{"compound": "the reaction SiHOCH(CH2N(CH3)2)(CH3)* → SiOCH(CH2N(CH3)2)(CH3)* + H* on Ni/Si-terminated NiSi(010) (axes b < a < c)", "method": "rev-vdW-DF2", "remark": "not checked against measurements", "reaction energy with each species adsorbed separately [eV]": -0.27}
{"compound": "Pt_6 cluster on the clean MgO(100) surface", "system": "most stable structure located, not reacted with the substrate", "method": "r2SCAN+rVV10", "remark": "this method missed its lab check", "average adatom–adatom binding energy per atom of the cluster, isolated-adatom reference (positive = attractive) [eV]": 1.48, "formation energy per atom with respect to bulk metal [eV]": 1.92, "E_b = (E_slab + n E_atom − E_cluster/slab)/n [eV]": 4.19, "reaction energy for dissociation into adsorbed fragments of 4 and 2 atoms [eV]": 3.09, "reaction energy for dissociation into adsorbed fragments of 3 and 3 atoms [eV]": 2.87}
{"compound": "reaction Rh(acac)(cod)(g) + 3/4 CH3CH2OH(g) → Rh(s) + 7/4 CH2CO(g) + 5 C2H4(g) + CO(g)", "system": "acac: acetylacetonate, cod: 1,5-cyclooctadiene", "method": "CCSD(T) with measured sublimation enthalpies", "enthalpy of reaction at 298 K [eV]": 5.36}
{"compound": "amorphous In-Ga-Zn oxide (In:Ga:Zn = 3:2:1)", "system": "O atom (bonded to 2 Ga; 3.73 Å from the defect) at an O vacancy holding one H (charge +1; as H on metal; the missing O was bonded to 2 In, 1 Ga and 1 Zn; nearest metals Ga at 1.9 Å, Zn at 2.5 Å, In at 2.7 Å, In at 3.1 Å and In at 3.6 Å)", "method": "DFT-r2SCAN", "remark": "such values missed their lab check; a learned potential made the glass", "¹⁷O quadrupolar coupling constant C_Q [MHz]": 5.49, "EFG tensor asymmetry": 0.11}
{"compound": "bare AlN(10-10)", "system": "reacted SiMe4 (split into C3H9Si (on Al and N) and CH3 (on Al)), coverage 1.08 per nm²", "method": "r2SCAN on r2SCAN+rVV10 geometries", "remark": "other products may be lower", "ΔE_vac relative to the adsorbate-free surface [eV]": -0.40}
{"compound": "S substituting for Co at the Σ9 (221)[1-10] symmetric tilt grain boundary in fluorite CoSi2", "system": "most compressed Co substitutional site, solute coverage 1/1.27 nm⁻²", "method": "DFT-r2SCAN", "remark": "not checked against measurements", "solute segregation energy, referenced to a substitutional site in bulk CoSi2 (negative values favour segregation) [eV]": 0.45}
{"compound": "gas-phase ion-pair formation e⁻ + LaCl2(SMe) → LaCl(SMe)⁺ + Cl⁻ + e⁻", "method": "CCSD(T)//ωB97X-D3(BJ)", "remark": "not checked against measurements", "thermochemical threshold E_th(0 K) [eV]": 7.34}
{"compound": "Pca2₁ ZrO2 with Ce on 12.5% of cation sites, the dopants filling neighbouring cation planes one after another along a", "system": "zero stress, Zr28Ce4O64 supercell, homogeneous switching via Pbcm with O atoms crossing the cation planes", "method": "r2SCAN+rVV10", "average displacement of the anions with respect to the cations [Å]": 0.723, "anion effective charge Z_eff averaged over its displacement [e]": -2.04}
{"compound": "amorphous oxide of In and Ga in the atomic ratio 2:1", "system": "In atom (with a share of the trapped electrons; neighbours O at 2.05, 2.14, 2.18 and 2.20 Å; nearest metal In at 2.78 Å; 4.86 Å from the defect) at interstitial H (charge -1; as a hydroxyl; nearest metals Ga at 2.4 Å, In at 2.5 Å, Ga at 2.6 Å, In at 2.6 Å and In at 2.7 Å)", "method": "DFT-r2SCAN", "remark": "such values missed their lab check, which had only other elements; a learned potential made the glass; metals trap two of the electrons, and in HSE06 such forms are almost never as stable as charge +1", "nuclear quadrupole interaction constant C_Q(¹¹⁵In) [MHz]": -133, "EFG tensor asymmetry": 0.88}
{"compound": "amorphous In-Ga-Zn-O (In:Ga:Zn = 1:3:6)", "system": "O atom (bonded to 1 In, 1 Ga and 2 Zn; 2.72 Å from the defect) at an O vacancy (charge 0; the missing O was bonded to 1 In, 1 Ga and 2 Zn; nearest metals Ga at 1.7 Å, Zn at 1.7 Å, Zn at 1.9 Å, In at 2.8 Å and Ga at 3.5 Å)", "method": "HSE06 on r2SCAN geometries", "remark": "such values missed their lab check; a learned potential made the glass", "¹⁷O quadrupolar coupling constant C_Q [MHz]": -2.56}
{"compound": "amorphous In-Ga-Zn-O (In:Ga:Zn = 2:2:1)", "system": "O atom (of a hydroxyl; neighbours In at 2.22 Å (which has 5 O), In at 2.28 Å (6 O), In at 2.42 Å (5 O); H at 0.973 Å; 0.97 Å from the defect) at interstitial H (charge +1; as a hydroxyl; nearest metals In at 2.6 Å, In at 2.8 Å, In at 2.9 Å, In at 3.0 Å and Ga at 3.1 Å), spectral broadening 1 eV, measured ZnO peak used as the energy calibration standard", "method": "r2SCAN with half a core hole", "remark": "not checked against measurements; a learned potential made the glass", "O K-edge absorption cross section at the 1st of 3 peaks [Mb]": 0.71, "σ_peak (O K-edge, 2nd of 3 peaks) [Mb]": 1.04, "O K-edge absorption cross section at the 3rd of 3 peaks [Mb]": 0.53}
{"compound": "amorphous Ta2O5 with 4.7 OH per nm²", "system": "reaction O-H* + MoF6 → O-MoF5* + HF, 1.27 nm² cell, gas at 10 Pa", "method": "transition-state theory on HSE06-D3(BJ)//r2SCAN+rVV10", "remark": "not checked against measurements; one patch of a glass that a learned potential made; other bonds change too; the slab has a lower form", "Arrhenius activation energy for desorption of the gaseous product at 250 °C [eV]": 0.36, "log10 of the desorption rate constant of the gaseous product in s⁻¹ at 250 °C": 12.1}
{"compound": "the reaction CF4* → CF3* + F* on Ru(0001)", "method": "harmonic transition-state theory on RPBE//rev-vdW-DF2", "log10 k_fwd (s⁻¹) at 200 °C": -4.7, "log10 k_fwd (s⁻¹) at 300 °C": -1.5, "log10 k_fwd (s⁻¹) at 400 °C": 0.8, "log10 of the reverse reaction rate per site in s⁻¹ at unit coverages and 300 °C": -2.0, "log10 of the reaction probability per gas-surface collision at 300 °C": -17.1}
{"compound": "amorphous In-Ga-Zn-O (In:Ga:Zn = 1:2:1)", "system": "14 O atoms (those within 4 Å of the defect) at an O vacancy holding one H (charge -1; as H on metal; the missing O was bonded to 3 In and 1 Ga; nearest metals Ga at 2.3 Å, In at 2.3 Å, In at 2.4 Å, In at 2.5 Å and Zn at 3.1 Å)", "method": "DFT-r2SCAN", "remark": "not checked against measurements; a learned potential made the glass; it may ionize in a larger cell; metals trap two of the electrons, and in HSE06 such forms are almost never as stable as charge +1; includes a lasting rearrangement of the glass; without the cell's charged background, about 0.2 eV higher per unit of positive charge", "initial-state contribution to the mean oxygen 1s binding-energy shift from the same atoms in the absence of the defect [eV]": -0.14}
{"compound": "an O vacancy in a stack of monoclinic HfO2(010) between Mo(110) electrodes", "system": "4.0 Å from the electrode's outer plane at interface 1, in the monoclinic HfO2, at a site bonded to 4 Hf, 9.4×10¹³ per cm²", "method": "DFT-HSE06", "remark": "one site in one model", "defect-to-electrode electron transfer (Bader charge analysis)": -0.02, "shortest Hf-Hf distance across the vacancy [Å]": 3.29}
{"compound": "cubic BAs", "space_group": "F-43m", "system": "Co on B's site", "method": "DFT-HSE06", "remark": "this method missed its lab check on levels", "zero-phonon line energy E_ZPL for capture of an electron by the defect with charge 0 [eV]": 1.28, "relaxation energy for electron capture in charge state 0 [eV]": 0.12, "avg. phonon energy (e⁻ capture at q = 0) [meV]": 68, "Huang–Rhys factor (lower bound) for electron capture in the 0 charge state": 1.7, "classical NMP barrier (e⁻ capture, initial charge state 0) [eV]": 2.88, "free-to-bound emission peak (radiative electron capture, initial q = 0) [eV]": 1.17}
{"compound": "β-trisilicon tetranitride", "system": "complex of carbon incorporated on the nitrogen sublattice and boron incorporated on the silicon sublattice (CN–BSi), charge +2, C1 symmetry, local vibrational mode: the 3rd highest of 3", "method": "PBEsol at r2SCAN's lattice", "remark": "may lie within the host's longitudinal optical band", "harmonic vibrational frequency [cm^-1]": 1134}
{"compound": "the gas-phase dissociative electron attachment e⁻ + Ir(OH)3 → Ir(OH)2 + OH⁻", "method": "r2SCAN-D4//ωB97X-D3(BJ)", "remark": "not checked against measurements; a ground state's spin is unsure", "thermochemical threshold E_th(0 K) [eV]": 1.71}
{"compound": "diamond-cubic germanium", "space_group": "No. 227", "system": "complex of substitutional phosphorus and substitutional nitrogen (PGe–NGe), at the experimental lattice parameters, charge state 0, C_3v symmetry", "method": "DFT-r2SCAN", "mean N–Ge distance over 3 neighbors of the defect N atom in a 64-site cell with one k-point [Å]": 1.945, "mean P–Ge distance over 3 neighbors of the defect P atom in a 64-site cell with one k-point [Å]": 2.365, "total magnetic moment (spin contribution) [μB]": 0}
{"compound": "gaseous Ga(O2CH)3⁻", "system": "doublet, rearranged, anion of: tris(formato)gallium", "method": "ωB97X-D3(BJ)", "zero point energy (ZPE) [eV]": 1.904}
{"compound": "wurtzite ZnO with Li on 8.33% of the cation sites and Al on 8.33% of the cation sites", "system": "stress-free, one quasi-random Zn40Li4Al4O48 cell, single domain", "method": "r2SCAN+rVV10", "frozen-ion piezoelectric constant e33 [C/m2]": -0.58, "internal-strain term of e33 [C/m2]": 1.86, "clamped-ion elastic constant C33 [GPa]": 310}
{"compound": "zinc-blende SiGe", "space_group": "F-43m", "system": "Ga on Si's site next to a vacancy of Si, an ordered alloy, net spin 1 μB at charge 0 and 0 μB at charge -1", "method": "DFT-HSE06", "remark": "the same atoms are lower as another defect; the spin is unsure; may be a broken-symmetry spin state", "(0/−) CTL above the VBM [eV]": 0.28, "(0/−) CTL below the CBM [eV]": 0.82}
{"compound": "one Rh atom on free-standing monolayer 1H-MoS2 with two S vacancies, one in each face and as close as they can be", "system": "where it lands, in a periodic sheet of 79 atoms", "method": "r2SCAN+rVV10", "HOMO energy relative to the vacuum level on the atom's side [eV]": -5.65, "LUMO energy referenced to vacuum at the atom-bearing face [eV]": -4.96}
{"compound": "1,3-dimethylimidazol-2-ylidene adsorbed on α-cristobalite SiO2(101) with 4.9 single silanols per nm²", "system": "coverage 0.61 per nm², reacted: C5H9N2 (with H from the surface, unbound)", "method": "r2SCAN+rVV10", "Bader charge of the adsorbate, summed over its original atoms [e]": 0.67, "adsorption-induced change in vacuum level, ΔE_vac [eV]": -0.98}